With HSE06-D3(BJ)//r²SCAN+rVV10 with a CCSD(T) cluster correction, we obtain for the etch step (*CH2)2(*O)SiF + H2O(g) → (*CH2)2SiF(OH) + *OH (H2O breaking the Si-O back bond; CH2 in place of two of the site's O neighbours) on OH-terminated SiO2(101) (α-cristobalite, single silanols, 4.9 OH nm⁻²) (supercell cross-section 1.63 nm²) (remark: r2SCAN+rVV10 missed its lab check on barriers) an activation energy from the adsorbed state of 2.04 eV, an E_TS (relative to separated reactants) of 1.40 eV and an energy barrier for the reverse reaction of 0.98 eV.

With DFT (r2SCAN), we obtain for ZrC (Fm-3m) (in tension along [111], other stresses relaxed) a separation of the zirconium–carbon neighbours most extended by the load at 0% applied tensile strain of 2.356 Å, a separation of the zirconium–carbon neighbours most extended by the load at 1% applied tensile strain of 2.361 Å, a separation of the zirconium–carbon neighbours most extended by the load at 2.5% applied tensile strain of 2.368 Å, a separation of the zirconium–carbon neighbours most extended by the load at 5% applied tensile strain of 2.382 Å, a separation of the zirconium–carbon neighbours most extended by the load at 7.5% applied tensile strain of 2.397 Å and a separation of the zirconium–carbon neighbours most extended by the load at 10% applied tensile strain of 2.413 Å.

Calculations on interstitial H near the interface of Si3N4 on Si(111) (2.4 Å into the Si from interface 1, bonded to 1 Si at charge +1, bonded to 1 Si at charge -1) with hybrid DFT (HSE06) (remark: one site in one model; this method missed its lab check) yield a U_eff = E(q+1) + E(q−1) − 2E(q) at q = 0 of -0.75 eV.

With B3LYP-D4/C-PCM, we obtain for the third saddle point along the reaction coordinate for Mo–O cleavage by H2PO4⁻ in water (MoO3 modeled as a MoO2(OH)-OMoO2OH cluster) (3 further explicit waters, etchant at 1 mol/L, a path on which the metal first binds the new group; at this point: Mo-O breaks) a Mo(central)–O(leaving) bond length of 3.142 Å and an imag. freq. (abs. value) of 30 cm^-1.